Calculated properties

DD-PBE0 on HSE06 geometries predicts that the complex formed by a substitutional Mg impurity and a substitutional Be impurity in C (No. 227) (charge +1, spin 1/2, about Cs symmetry, nucleus: C with 3 C at 1.48 to 1.52 Å and 1 Mg at 2.02 Å, with the most spin, mean of 2 alike) has an isotropic ¹³C hyperfine coupling a of 71.6 MHz, an axial ¹³C hyperfine coupling b (A∥ = a + 2b) of 45.1 MHz and a net spin on the atom (in its Voronoi cell) of 0.386 electrons. HSE06 predicts that the complex formed by Si-site Ga and C on the Si site in 4H-SiC (4H polytype, charge 0, spin 1/2, on the hexagonal site of Si and the quasi-cubic site of Si, about Cs symmetry, nucleus: C with 4 Si at 1.89 Å, 6.3 Å from the atom with the most spin, mean of 2 alike) has an isotropic ¹³C hyperfine coupling a of 3.32 MHz, an axial ¹³C hyperfine coupling b (A∥ = a + 2b) of 3.08 MHz, a net spin on the atom (in its Voronoi cell) of 0.026 electrons, a net s spin on the atom (in its PAW sphere) of 0.001 electrons and a net p spin on the atom (in its PAW sphere) of 0.017 electrons.